Simulation summary

According to PBEsol, the (110) face of intermetallic PtHgSn in F$\bar{4}$3m (film 6.8 angstroms in thickness) has a surface energy of 0.8 J/m².
At the r2SCAN level, the (100) face of tetragonal HfO$_{2}$ (film 7.2 angstroms in thickness) (remark: doubtful: it includes the strain energy of another functional's geometry) shows a surface energy of 1.3 J/m².